DFT results

Q: What does transition-state theory on ωB97M-V//r2SCAN+rVV10 give for the reaction O-H* + Ru(chd)(CO)3 → O-Ru(CO)3(chd·H)* (Ru(chd)(CO)3 = tricarbonyl(1,3-cyclohexadiene)ruthenium) on non-crystalline SiO2 with 4.1 surface OH groups per square nanometer (1.45 nm² cell, gas at 10 Pa) (remark: r2SCAN+rVV10 missed its lab check on sticking probabilities; an approximate top, which may be no true saddle; one patch of a glass that a learned potential made; the product can fall back, so it assumes a further step that takes 1 s; the slab has a lower form)?
A: The log10(net TOF / s⁻¹) at 150 °C, without competing reactions is -7.9, the log10(net TOF / s⁻¹) at 250 °C, without competing reactions is -9.3, the log10(net TOF / s⁻¹) at 350 °C, without competing reactions is -10.3 and the log10(net TOF / s⁻¹) at 450 °C, without competing reactions is -11.0.